Calculated properties

When Ge on Mo's site in 2H-MoTe2 [P63/mmc] is calculated with r2SCAN+rVV10, the germanium Bader net charge at a total defect charge of +2 is 0.18 e, the germanium Bader net charge at a total defect charge of 0 is 0.22 e, the germanium Bader net charge at a total defect charge of -1 is 0.25 e and the germanium Bader net charge at a total defect charge of -2 is 0.25 e.
When a top Ge atom (originally bonded to 5 O) carrying 1 hfac (the surface has 1 H on its O atoms) on bare rutile GeO2(110) (1.43 nm² cell) is calculated with r2SCAN+rVV10 (remark: sensitive to the slab's thickness), the Bader partial charge on the germanium atom is 2.61 e, the total net charge on the ligands (Bader) is -0.71 e, the outward displacement of the Ge atom is 0.17 Å, the bond length from the Ge atom to its nearest bonded surface atom is 1.87 Å and the number of bonds still linking the Ge atom to the surface is 5.
We ran r2SCAN+rVV10 on Ge on Se's site in orthorhombic Sb2Se3 [Pnma] (on the 4c site with 3 Sb neighbours at a mean 2.87 Å) and found that its germanium Bader net charge at a total defect charge of +4 is 0.65 e, its germanium Bader net charge at a total defect charge of +2 is 0.39 e, its germanium Bader net charge at a total defect charge of 0 is 0.10 e and its germanium Bader net charge at a total defect charge of -2 is -0.27 e.